Q: What does DFT-PBEsol give for Al2Y3InN6 (No. 8)?
A: The electron effective mass is 0.26 m0.

Q: What does PET-OMAD-S (machine-learned potential) give for germanium antimonide (No. 225)?
A: The cell volume per atom is 23.5 Å3/atom.

Q: What does PET-OMAD-S (machine-learned potential) give for zincblende germanium carbide?
A: The cell volume per atom is 11.9 Å3/atom.

Task: estimate the DFT-PBEsol result for orthorhombic ZnGeN2 (Pna21) (+1.5% biaxial strain in the (001) plane).
Answer: E_strain 5.433 meV/atom

Task: estimate the DFT-PBE result for Ni2CoHf2Si4 (No. 44).
Answer: a-axis length 3.867 Å, lattice parameter b 6.504 Å, unit-cell parameter c 11.15 Å, ρ 7.649 g/cm^3, mean nearest-neighbor separation 2.404 Å and shortest Co–X distance (X in the first shell) 2.311 Å

Q: What does DFT-r2SCAN give for BiMgCsH6 (No. 156)?
A: The calculated Eg is 3.11 eV.

Task: estimate the revPBE result for ZrWTi2C4 (R-3m) (+1.5% biaxial strain in the (0001) plane).
Answer: D(E) averaged from about 0.2 eV below to about 0.2 eV above EF 0.295 states/eV per atom

Q: What does PET-OMAD-S+D3(BJ) (machine-learned potential) give for epsilon-indium monoselenide (+1% biaxial strain parallel to (0001))?
A: The lowest ω_opt(Γ) (< 0 if imaginary) is 24.09 cm⁻¹.

Task: estimate the DFT-PBE result for Li2SbOF5 (No. 144).
Answer: cell volume per atom 11.6 Å3/atom

Q: What does TPSS give for Ta3SbO10 (No. 6) (remark: doubtful: it includes the strain energy of another functional's geometry)?
A: The formation energy is -2.33 eV atom⁻¹.

Q: What does PBE+D3(BJ) give for Bi2Sb2SeTe5 (R3m) (-2.25% biaxial strain in the (0001) plane)?
A: The E_strain is 7.384 meV/atom and the average in-plane stress (tensile positive) is -1.698 GPa.

Q: What does SCAN give for silica (No. 198)?
A: The calculated Eg is 6.34 eV.
Experimentally, SiO2 (phase not stated) has a band gap of 8.95 eV.

Task: estimate the DFT-r2SCAN result for Bi3GaO6 (R3) (remark: doubtful).
Answer: orientationally averaged effective hole mass (harmonic average) 1.143 m0

Q: What does DFT (LDA) give for SnGe (No. 13)?
A: The minimum distance from Sn to any other atom is 2.812 Å.

Task: estimate the DFT-PBE result for CsCl-type SiRu (Pm-3m) (on the lattice of AlRu) (remark: doubtful).
Answer: average Fermi velocity 8.019 10⁵ m/s

Task: estimate the bond-order (force field) result for Cd2SeTe (No. 115) (biaxially strained by -2.4% in the (001) plane, cell otherwise fixed).
Answer: E_strain 10.61 meV/atom and average in-plane stress (tensile positive) -2.481 GPa

Task: estimate the DFT-PBE result for PbBaCs2Cl6 (No. 123).
Answer: calculated Eg 2.86 eV

Task: estimate the PBE+U result for Mn2NaKF7 (No. 74).
Answer: highest spin magnetic moment among all atomic sites 4.580 μB

Task: estimate the DFT-PBEsol result for Ni2PtPdCo2 (No. 156).
Answer: total magnetic moment per atom 0.92 Bohr magnetons per atom

Task: estimate the LDA (VWN) result for a sheet of CaSnF2I2.
Answer: calculated lowest direct band-gap energy E_dir 2.409 eV

Q: What does DFT-PBEsol give for HfW3Se6Te2 (No. 187)?
A: The D(E) averaged from about 0.4 eV below to about 0.4 eV above EF is 0.187 states/eV per atom.

Task: estimate the SevenNet-l3i5+D3(BJ) (machine-learned potential) result for Ga2O3 (P-3m1) (remark: doubtful: it relaxed to a cell whose proportions differ from the given one's by over 8%).
Answer: formation energy -1.77 eV atom⁻¹
Experimentally, Ga2O3 (C2/m) has a formation enthalpy of -1089 kJ/mol, or -2.257 eV/atom (298.15 K).

Task: estimate the MACE-MPA-0 (machine-learned potential) result for InScC3N6 (No. 161).
Answer: shear modulus (VRH average) 28.31 GPa, Hill-averaged Young's modulus 75.52 GPa, elastic stiffness coefficient c11 78.18 GPa, elastic stiffness coefficient c12 43.56 GPa, elastic stiffness coefficient c13 64.93 GPa and elastic stiffness coefficient c33 313.8 GPa

Task: estimate the PBE+D4 result for CuPO2H2 (No. 12).
Answer: electron effective mass 0.97 m0